C$_6$H$_8$O$_4$ [P1, No. 1], P = 3 GPa | DFT (LDA) (remark: doubtful: the cell's symmetry or starting geometry may have kept it from a lower structure) | theoretical band gap: 2.97 eV
ordered CaAuSi$_{0.75}$Ge$_{0.25}$ [R3, No. 146] | HSE12s | theoretical band gap: 0.00 eV
V$_2$CrIr$_2$CuGa$_2$ [P$\bar{4}$m2, No. 115] | v2-sregTM | theoretical band gap: 0.00 eV
Ta2W9Mo [P-3m1], +1.6% biaxial strain in the (11-20) plane, other dimensions held | DFT-r2SCAN | theoretical band gap: 0.00 eV
ordered Ag$_2$Sn$_{0.5}$Ge$_{0.5}$SeTe$_2$ [Cm, No. 8] | DFT-HSE06 | theoretical band gap: 0.55 eV
Mg$_2$SnSe$_4$ [Fd$\bar{3}$m, No. 227] | MS0 | theoretical band gap: 0.00 eV
Pt$_8$Ge [I4/mmm, No. 139], lattice parameters set to Ru$_8$Ge values | AM05 | theoretical band gap: 0.00 eV
NiMn$_2$S$_4$ [C2/m, No. 12] | DFT-HSE06 (remark: not the ground state) | theoretical band gap: 0.00 eV
Ti$_2$NbMoS$_8$ [Pmm2, No. 25] | DFT-HSE06 | theoretical band gap: 0.00 eV
CaInI3 [R3m] | DD-RSH-CAM | theoretical band gap: 5.11 eV
Ag2In4BiSbS4 [C222] | PBE0 | theoretical band gap: 0.56 eV
Zn$_3$Bi$_2$ [P$\bar{3}$m1, No. 164] | DFT-HSE06 | theoretical band gap: 0.00 eV